crystal, case, functional, remark, result
amorphous SiO2 surface with an OH density of 4.1 nm⁻², "RuO4 adsorbed on a full inhibitor layer of butyl(dimethylamino)dimethylsilane (bound by SiMe2(nBu)(NMe2) + H* → SiC6H15* + C2H7N; 2.1 per nm²), A = 1.45 nm² per cell", transition-state theory on rev-vdW-DF2//r2SCAN+rVV10, not checked against measurements; one patch of a glass that a learned potential made; the slab has a lower form; with estimated vibrations, k_B T² d ln k_des/dT for molecular desorption at 250 °C 0.38 eV; log10 of the molecular desorption rate constant in s⁻¹ at 150 °C 10.8; log10 of the molecular desorption rate constant in s⁻¹ at 250 °C 11.7; log10 of the molecular desorption rate constant in s⁻¹ at 350 °C 12.3
bare copper(111), "bis(ethylcyclopentadienyl)ruthenium adsorbed on a full inhibitor layer of pivalic acid (bound by tBuCOOH → C5H9O2* + ½ H2; 3.4 per nm²), less one molecule per cell,, A = 1.48 nm² per cell", transition-state theory on r2SCAN+rVV10, "not checked against measurements; the inhibitors move aside, over an unknown barrier; with estimated vibrations", k_B T² d ln k_des/dT for molecular desorption at 250 °C 0.71 eV; log10 of the desorption prefactor of the molecularly adsorbed species in s⁻¹ at 250 °C 18.2; log10 of the molecular desorption rate constant in s⁻¹ at 150 °C 9.8; log10 of the molecular desorption rate constant in s⁻¹ at 250 °C 11.4; log10 of the molecular desorption rate constant in s⁻¹ at 350 °C 12.5
a-Si3N4 with 4.3 NH2/nm² and 4.3 NH/nm², "RuO4 adsorbed on a full inhibitor layer of butyltrihydroxysilane (bound by Si(nBu)(OH)3 + NH2* → SiC4H11O3* + NH3; 3.4 per nm²), less one molecule per cell,, A = 1.16 nm² per cell", transition-state theory on optB88-vdW//r2SCAN+rVV10, not checked against measurements; one patch of a glass that a learned potential made; the reference layer relaxed to a lower form; the slab has a lower form; with estimated vibrations, k_B T² d ln k_des/dT for molecular desorption at 250 °C 0.84 eV; log10 of the molecular desorption rate constant in s⁻¹ at 150 °C 5.4; log10 of the molecular desorption rate constant in s⁻¹ at 250 °C 7.3; log10 of the molecular desorption rate constant in s⁻¹ at 350 °C 8.6
bare tungsten(110), "MoCl5 adsorbed on a full inhibitor layer of bis(dimethylamino)dimethylsilane (bound by SiMe2(NMe2)2 → SiC4H12N* + C2H6N*; 1.3 per nm²), A = 1.48 nm² per cell", transition-state theory on r2SCAN+rVV10, "not checked against measurements; the adsorbed precursor is ionized, so this holds only at about one per cell; with estimated vibrations", k_B T² d ln k_des/dT for molecular desorption at 400 °C 1.96 eV; log10 of the desorption prefactor of the molecularly adsorbed species in s⁻¹ at 400 °C 16.8; log10 of the molecular desorption rate constant in s⁻¹ at 250 °C -2.1; log10 of the molecular desorption rate constant in s⁻¹ at 400 °C 2.2; log10 of the molecular desorption rate constant in s⁻¹ at 550 °C 4.8
"hydroxylated monoclinic ZrO2(-111), with 4.5 bridging OH per nm²", "MoO2Cl2 adsorbed on a full inhibitor layer of butanal (bound by butanal + H* → C4H9O*; 3.0 per nm²), less one molecule per cell,, 1.33 nm² cell", transition-state theory on HSE06-D3(BJ)//r2SCAN+rVV10, not checked against measurements; with estimated vibrations, k_B T² d ln k_des/dT for molecular desorption at 400 °C 2.44 eV; log10 of the molecular desorption rate constant in s⁻¹ at 250 °C -4.8; log10 of the molecular desorption rate constant in s⁻¹ at 400 °C 0.4; log10 of the molecular desorption rate constant in s⁻¹ at 550 °C 3.7
amorphous Al2O3 surface with an OH density of 7.2 nm⁻², "CF3C2H4SH adsorbed, A = 1.11 nm² per cell", transition-state theory on rev-vdW-DF2//r2SCAN+rVV10, not checked against measurements; one patch of a glass that a learned potential made; the slab has a lower form, k_B T² d ln k_des/dT for molecular desorption at 250 °C 0.73 eV; log10 of the molecular desorption rate constant in s⁻¹ at 150 °C 9.3; log10 of the molecular desorption rate constant in s⁻¹ at 250 °C 11.0; log10 of the molecular desorption rate constant in s⁻¹ at 350 °C 12.1; log10 of the molecular desorption rate constant in s⁻¹ at 450 °C 12.9
amorphous HfO2 surface with an OH density of 6.7 nm⁻², "MoF6 adsorbed, A = 1.19 nm² per cell", transition-state theory on HSE06-D3(BJ)//r2SCAN+rVV10, not checked against measurements; includes a rearrangement of the surface; one patch of a glass that a learned potential made, k_B T² d ln k_des/dT for molecular desorption at 250 °C 2.36 eV; log10 of the molecular desorption rate constant in s⁻¹ at 150 °C -10.7; log10 of the molecular desorption rate constant in s⁻¹ at 250 °C -5.3; log10 of the molecular desorption rate constant in s⁻¹ at 350 °C -1.7; log10 of the molecular desorption rate constant in s⁻¹ at 450 °C 1.0
bare TiN(100), "bis(ethylcyclopentadienyl)ruthenium adsorbed on a full inhibitor layer of trichloro(propyl)silane (bound by Si(nPr)Cl3 → SiC3H7Cl2* + Cl*; 1.7 per nm²), less one molecule per cell,, 1.78 nm² cell", transition-state theory on optB88-vdW//r2SCAN+rVV10, not checked against measurements; with estimated vibrations, k_B T² d ln k_des/dT for molecular desorption at 250 °C 1.67 eV; log10 of the molecular desorption rate constant in s⁻¹ at 150 °C -1.6; log10 of the molecular desorption rate constant in s⁻¹ at 250 °C 2.2; log10 of the molecular desorption rate constant in s⁻¹ at 350 °C 4.7